{"formula": "Mg4Pt2Ag", "sg": "R-3m", "case": "(0001)-plane biaxial strain: -0.8%", "xc": "PET-OMat-S (machine-learned potential)", "average volume per atom [Å^3/atom]": 18.3}